First-principles data

gallium aluminum nitride Ga2AlN3 (space group Cmc2_1, orthorhombic), under biaxial strain of -2.4% in the (001) plane
functional: GLLB-SC
hole effective mass (harmonic mean over directions): 0.664 mₑ

Sn4S2SeTe (space group Pm, monoclinic)
functional: r2SCAN+rVV10
hole effective mass (harmonic mean over directions): 0.388 mₑ